Relaxed structures from a DFT study of a single Al adatom at an A step (with a square microfacet), with Ta in every second site of its edge, of Al(111)

They can include metastable forms and reference structures, such as a clean host or a free molecule. Learned potentials proposed many of the starting structures, and made any amorphous part.

A clean slab (Al78Ta2), relaxed in r2SCAN+rVV10 with the first 40 atoms held:
80
Lattice="11.284 0 0 0 11.6313 0 0 0 24.7" pbc="T T F"
Al 0 1.368 2
Al 2.821 1.368 2
Al 5.642 1.368 2
Al 8.463 1.368 2
Al 1.411 10.605 2.484
Al 4.231 10.605 2.484
Al 7.053 10.605 2.484
Al 9.874 10.605 2.484
Al 0 8.21 2.968
Al 2.821 8.21 2.968
Al 5.642 8.21 2.968
Al 8.463 8.21 2.968
Al 1.411 5.816 3.451
Al 4.231 5.816 3.451
Al 7.053 5.816 3.451
Al 9.874 5.816 3.451
Al 0 3.421 3.935
Al 2.821 3.421 3.935
Al 5.642 3.421 3.935
Al 8.463 3.421 3.935
Al 1.411 1.026 4.419
Al 4.231 1.026 4.419
Al 7.053 1.026 4.419
Al 9.874 1.026 4.419
Al 0 10.263 4.903
Al 2.821 10.263 4.903
Al 5.642 10.263 4.903
Al 8.463 10.263 4.903
Al 1.411 7.868 5.387
Al 4.231 7.868 5.387
Al 7.053 7.868 5.387
Al 9.874 7.868 5.387
Al 0 5.473 5.87
Al 2.821 5.473 5.87
Al 5.642 5.473 5.87
Al 8.463 5.473 5.87
Al 1.411 3.079 6.354
Al 4.231 3.079 6.354
Al 7.053 3.079 6.354
Al 9.874 3.079 6.354
Al 0.014 0.655 6.871
Al 2.807 0.655 6.871
Al 5.656 0.655 6.871
Al 8.449 0.655 6.871
Al 1.411 9.92 7.314
Al 4.231 9.917 7.33
Al 7.053 9.92 7.314
Al 9.874 9.917 7.33
Al 2.825 7.521 7.785
Al 5.638 7.521 7.785
Al 8.467 7.521 7.785
Al 11.28 7.521 7.785
Al 1.411 5.127 8.25
Al 4.231 5.116 8.268
Al 7.053 5.127 8.25
Al 9.874 5.116 8.268
Al 0.014 2.724 8.745
Al 2.807 2.724 8.745
Al 5.656 2.724 8.745
Al 8.449 2.724 8.745
Al 4.231 0.268 9.369
Al 9.874 0.268 9.369
Al 1.411 0.373 9.567
Al 7.053 0.373 9.567
Al 0.016 9.545 9.767
Al 2.805 9.545 9.767
Al 5.658 9.545 9.767
Al 8.447 9.545 9.767
Al 1.411 7.15 10.216
Al 4.231 7.192 10.188
Al 7.053 7.15 10.216
Al 9.874 7.192 10.188
Al 2.845 4.811 10.694
Al 5.618 4.811 10.694
Al 8.487 4.811 10.694
Al 11.26 4.811 10.694
Ta 4.231 2.482 10.961
Ta 9.874 2.482 10.961
Al 1.411 2.528 11.315
Al 7.053 2.528 11.315

A clean slab (Al78Ta2), relaxed in PBEsol with the first 40 atoms held:
80
Lattice="11.3542 0 0 0 11.7036 0 0 0 24.8536" pbc="T T F"
Al 0 1.377 2.012
Al 2.839 1.377 2.012
Al 5.677 1.377 2.012
Al 8.516 1.377 2.012
Al 1.419 10.671 2.499
Al 4.258 10.671 2.499
Al 7.096 10.671 2.499
Al 9.935 10.671 2.499
Al 0 8.261 2.986
Al 2.839 8.261 2.986
Al 5.677 8.261 2.986
Al 8.516 8.261 2.986
Al 1.419 5.852 3.473
Al 4.258 5.852 3.473
Al 7.096 5.852 3.473
Al 9.935 5.852 3.473
Al 0 3.442 3.96
Al 2.839 3.442 3.96
Al 5.677 3.442 3.96
Al 8.516 3.442 3.96
Al 1.419 1.033 4.447
Al 4.258 1.033 4.447
Al 7.096 1.033 4.447
Al 9.935 1.033 4.447
Al 0 10.327 4.933
Al 2.839 10.327 4.933
Al 5.677 10.327 4.933
Al 8.516 10.327 4.933
Al 1.419 7.917 5.42
Al 4.258 7.917 5.42
Al 7.096 7.917 5.42
Al 9.935 7.917 5.42
Al 0 5.508 5.907
Al 2.839 5.508 5.907
Al 5.677 5.508 5.907
Al 8.516 5.508 5.907
Al 1.419 3.098 6.394
Al 4.258 3.098 6.394
Al 7.096 3.098 6.394
Al 9.935 3.098 6.394
Al 0.01 0.653 6.909
Al 2.828 0.653 6.909
Al 5.687 0.653 6.909
Al 8.505 0.653 6.909
Al 1.419 9.975 7.348
Al 7.096 9.975 7.348
Al 4.258 9.978 7.37
Al 9.935 9.978 7.37
Al 2.843 7.558 7.822
Al 5.672 7.558 7.822
Al 8.52 7.558 7.822
Al 11.35 7.558 7.822
Al 1.419 5.149 8.296
Al 4.258 5.135 8.317
Al 7.096 5.149 8.296
Al 9.935 5.135 8.317
Al 0.015 2.725 8.785
Al 2.824 2.725 8.785
Al 5.692 2.725 8.785
Al 8.501 2.725 8.785
Al 4.258 0.267 9.456
Al 9.935 0.267 9.456
Al 1.419 0.345 9.583
Al 7.096 0.345 9.583
Al 0.013 9.594 9.806
Al 2.825 9.594 9.806
Al 5.691 9.594 9.806
Al 8.502 9.594 9.806
Al 4.258 7.226 10.232
Al 9.935 7.226 10.232
Al 1.419 7.182 10.262
Al 7.096 7.182 10.262
Al 2.86 4.833 10.752
Al 5.655 4.833 10.752
Al 8.537 4.833 10.752
Al 11.332 4.833 10.752
Ta 4.258 2.522 10.994
Ta 9.935 2.522 10.994
Al 1.419 2.518 11.331
Al 7.096 2.518 11.331

A clean slab (Al78Ta2), relaxed in RPBE with the first 40 atoms held:
80
Lattice="11.4993 0 0 0 11.8532 0 0 0 25.1713" pbc="T T F"
Al 0 1.395 2.038
Al 2.875 1.395 2.038
Al 5.75 1.395 2.038
Al 8.625 1.395 2.038
Al 1.437 10.807 2.531
Al 4.312 10.807 2.531
Al 7.187 10.807 2.531
Al 10.062 10.807 2.531
Al 0 8.367 3.024
Al 2.875 8.367 3.024
Al 5.75 8.367 3.024
Al 8.625 8.367 3.024
Al 1.437 5.927 3.517
Al 4.312 5.927 3.517
Al 7.187 5.927 3.517
Al 10.062 5.927 3.517
Al 0 3.486 4.01
Al 2.875 3.486 4.01
Al 5.75 3.486 4.01
Al 8.625 3.486 4.01
Al 1.437 1.046 4.503
Al 4.312 1.046 4.503
Al 7.187 1.046 4.503
Al 10.062 1.046 4.503
Al 0 10.459 4.996
Al 2.875 10.459 4.996
Al 5.75 10.459 4.996
Al 8.625 10.459 4.996
Al 1.437 8.018 5.489
Al 4.312 8.018 5.489
Al 7.187 8.018 5.489
Al 10.062 8.018 5.489
Al 0 5.578 5.982
Al 2.875 5.578 5.982
Al 5.75 5.578 5.982
Al 8.625 5.578 5.982
Al 1.437 3.138 6.475
Al 4.312 3.138 6.475
Al 7.187 3.138 6.475
Al 10.062 3.138 6.475
Al 0.009 0.662 6.998
Al 2.865 0.662 6.998
Al 5.759 0.662 6.998
Al 8.615 0.662 6.998
Al 1.437 10.101 7.432
Al 7.187 10.101 7.432
Al 4.312 10.104 7.457
Al 10.062 10.104 7.457
Al 2.88 7.648 7.912
Al 5.745 7.648 7.912
Al 8.629 7.648 7.912
Al 11.495 7.648 7.912
Al 1.437 5.205 8.397
Al 4.312 5.194 8.415
Al 7.187 5.205 8.397
Al 10.062 5.194 8.415
Al 0.014 2.752 8.902
Al 2.86 2.752 8.902
Al 5.764 2.752 8.902
Al 8.61 2.752 8.902
Al 4.312 0.266 9.589
Al 10.062 0.266 9.589
Al 1.437 0.34 9.687
Al 7.187 0.34 9.687
Al 0.014 9.711 9.914
Al 2.861 9.711 9.914
Al 5.764 9.711 9.914
Al 8.61 9.711 9.914
Al 4.312 7.313 10.348
Al 10.062 7.313 10.348
Al 1.437 7.269 10.38
Al 7.187 7.269 10.38
Al 2.895 4.894 10.879
Al 5.729 4.894 10.879
Al 8.645 4.894 10.879
Al 11.479 4.894 10.879
Ta 4.312 2.557 11.147
Ta 10.062 2.557 11.147
Al 1.437 2.541 11.489
Al 7.187 2.541 11.489
